DFT results

DFT-r2SCAN gives Ga substituting for Ti in cubic TiSnBa2O6 (space group Fm-3m) (sublattice concentration 1/4) a substitution energy of 6.42 eV.

r2SCAN+D3(BJ) predicts that O substituting for S in 1T-TaS2 (space group P-3m1) (12.5% O) has a density of states within about 0.4 eV of the Fermi level of 0.449 states/eV per atom.

BLYP gives Al substituting for In (site 2 of 5) in monoclinic GaIn5P3As3 (space group Pm) (sublattice concentration 1/10) (remark: doubtful: it includes the strain energy of another functional's geometry) a substitution energy of -0.98 eV.

HSEsol predicts that Se substituting for W in wolframite-type magnesium tungsten oxide (sublattice concentration 1/8) has a computed widest gap near the Fermi level of 4.325 eV and a computed gap between filled and empty levels of 4.325 eV. In experiments on undoped MgWO4 (wolframite, P2/c), the band gap is 4.06 eV (direct, optical absorption).

PET-MAD-S 1.6 (machine-learned potential) gives the (110) surface of Sr3Zn3Ga (space group P-1) (8.4 Å film) a surface energy of 0.71 J/m2.

DFT-PBEsol gives a neutral Si vacancy in LaAu2GaSi (space group P4/nmm) (40-atom cell) a density of states within about 0.4 eV of the Fermi level of 0.423 states/eV per atom.

DFT-r2SCAN predicts that the (100) surface of SrSeO4 (space group Cmcm) (11.2 Å film) has a surface energy of 0.31 J/m2.

optPBE-vdW gives the (110) surface of NiAu4Cu5 (space group P4/mmm) (6.2 Å film) a computed band gap of 0.00 eV.

r2SCAN+rVV10 predicts that a 2D sheet of orthorhombic MnCuYTe3 (space group Cmcm) (1 monolayer) has a magnetic moment of 0.83 μB/atom.

r2SCAN+D3(BJ)-ATM predicts that Sb substituting for Mg in tetragonal Zn2CdMg2Te5 (space group I-4m2) (sublattice concentration 1/6) has a net spin moment of the cell of 1 μB and a largest spin moment on one atom of 0.364 μB.

rVV10 predicts that a 2D sheet of monoclinic PtSn4S8Se2 (space group Cm) (layer count 2) (remark: doubtful: the reference from which the result counts may be unsound) has an ionization potential of 6.28 eV.

vdW-DF-cx gives Sn substituting for As in tetragonal Ni5ZrAs (space group P4/mmm) (sublattice concentration 1/4) a density of states within about 0.4 eV of the Fermi level of 0.422 states/eV per atom.

DFT (LDA) predicts that a (001)-oriented monoclinic Ni6RhZr2 surface (space group C2/m) (t_film = 18.0 Å) (remark: doubtful: it includes the strain energy of another functional's geometry) has a surface energy of 2.77 J/m2.

DFT-r2SCAN gives a (10-10)-oriented hexagonal GaAu2Mg surface (space group P6_3/mmc) (t_film = 3.8 Å) a work function of 4.26 eV.

rev-vdW-DF2 gives Bi2Te3-type diindium tritelluride a density of states within about 0.4 eV of the Fermi level of 0.378 states/eV per atom.

DFT-HSE06 gives a neutral N vacancy (site 4 of 5) in Zr8C3N5 (space group Cm) (48-atom cell) (remark: doubtful) a density of states within about 0.4 eV of the Fermi level of 0.216 states/eV per atom.

TM gives Pt substituting for Rh in tetragonal PdRh2Sb (space group I4/mmm) (sublattice concentration 1/16) (remark: doubtful: it includes the strain energy of another functional's geometry) a substitution energy of 0.08 eV.

GLLB-SC gives a 2D sheet of triclinic scandium thiophosphate (space group P-1) (layer count 2) a computed band gap of 3.48 eV.

DFT-r2SCAN predicts that a neutral vacancy on the Zr sublattice (site 1 of 3) in triclinic Zr3Hf4C2N5 (space group P1) (periodic cell with 42 atoms) has a density of states within about 0.4 eV of the Fermi level of 0.235 states/eV per atom.

DFT-r2SCAN predicts that PdGaO2 (space group P63/mmc) has a density of states within about 0.4 eV of the Fermi level of 0.138 states/eV per atom.

r2SCAN+rVV10 predicts that Fe4Pt3Pd (space group P4/mmm) has a density of states within about 0.4 eV of the Fermi level of 0.619 states/eV per atom, a spin polarisation near the Fermi level of -57.33 % and a largest spin moment on one atom of 3.285 μB.

v2-sregTM gives a neutral vacancy on the In sublattice (next to 1 In, 2 S and 1 Se) in monoclinic GaIn3SeS3 (space group Pm) (periodic cell with 32 atoms) a computed gap between filled and empty levels of 0.404 eV.

DFT-r2SCAN gives Ga substituting for Ge in trigonal tantalum digermanide (space group P3_212) (sublattice concentration 1/18) a substitution energy of -0.31 eV.

vdW-DF-C09 predicts that Mg substituting for In in orthorhombic Al3InPAs3 (space group Pmm2) (sublattice concentration 1/4) (remark: doubtful) has a net spin moment of the cell of 0.234 μB and a largest spin moment on one atom of 0.093 μB.